Calculated properties

According to GGA-PBE, monoclinic Ag2YPS4 in C2/m (remark: doubtful: it includes the strain energy of another functional's geometry) has a formation energy of -0.61 eV/atom.